DFT results

[r²SCAN] AsS [Fm-3m], at a pressure of 4.5 GPa (remark: doubtful: it includes the strain energy of another functional's geometry): relative enthalpy ΔH vs. the C2/c polymorph = 309.1 meV atom⁻¹